First-principles data

Q: What does r2SCAN0 give for Hg5ZnS5Te in Cm?
A: The calculated minimum direct band gap is 1.412 eV.

Q: What does PBEsol give for PbCd2SeTe2 in Cm (-0.75% uniaxial strain along [010])?
A: The calculated minimum direct band gap is 1.479 eV.